Calculations on PtHf2Se4S2 (space group P-3m1) with r2SCAN+D4 yield a lattice thermal conductivity along the least conductive direction at 300 K (BTE, r2SCAN) of 0.69 W m-1 K-1, an off-diagonal share of the lattice thermal conductivity at 300 K from r2SCAN Boltzmann transport of 0.0 %, an average frequency-normalised phonon broadening at 300 K from r2SCAN including dispersion interactions of 2.2 %, a κL,max/κL,min (r2SCAN+vdW, 300 K) of 35.1, a r2SCAN BTE mean free path Λ50 at 50% thermal conductivity accumulation at 300 K of 88.4 nm and an average LTC at 300 K excluding isotope scattering, from r2SCAN Boltzmann transport calculations of 16.92 W m-1 K-1.